Simulation summary

orthorhombic AgCu3Mo2Te8 (space group F222) was studied in r²SCAN+rVV10, where its average distance between Ag and its 6 nearest neighbours equals 2.819 Å. monoclinic Ag2Bi3NaS8Zr (space group C2/m) was studied in HSE06, where its average distance between Ag and its 6 nearest neighbours equals 2.826 Å and its average distance between Na and its 6 nearest neighbours equals 2.849 Å. orthorhombic Ag3Cu2Sc (space group Imm2) was studied in r²SCAN, where its average distance between Ag and its 6 nearest neighbours equals 2.731 Å.